Simulation summary

With r2SCAN+rVV10, we obtain for Ga3SbTe3 (R3m, no. 160) a magnetization M of 0.00 μB per atom.
With r2SCAN+rVV10, we obtain for NiAs-type RhBi (P63/mmc) a magnetization M of 0.00 μB per atom.
Calculations on SnBiGeO5 (C2/c, no. 15) with r²SCAN yield a magnetization M of 0.00 μB per atom.
Calculations on CrTaTi (P4122, no. 91) with r²SCAN yield a magnetization M of 0.00 μB per atom.
Calculations on Al2Ni2O5 (P-1, no. 2) with r2SCAN+U yield a magnetization M of 0.00 μB per atom.
Calculations on Ir2Si3 (C2/m, no. 12) with r²SCAN yield a magnetization M of 0.00 μB per atom.
With r²SCAN, we obtain for YZrIrO6 (Pc) a magnetization M of 0.00 μB per atom.
With r²SCAN, we obtain for Gd2CaO4 (Fd-3m, no. 227) a magnetization M of 0.00 μB per atom.
Calculations on LiCd2GaTe4 (I-42m) with HSE06 yield a magnetization M of 0.00 μB per atom.
Calculations on Ni5LaSr9O20 (Cmmm, no. 65) with r²SCAN (remark: the magnetic order is undecided) yield a magnetization M of 0.03 μB per atom.
Calculations on Ti2AsF (Pc, no. 7) with r2SCAN+rVV10 (remark: the magnetic order is undecided) yield a magnetization M of 0.10 μB per atom.
With r2SCAN+rVV10, we obtain for Co2Y2Se5 (Immm, no. 71) a magnetization M of 0.00 μB per atom.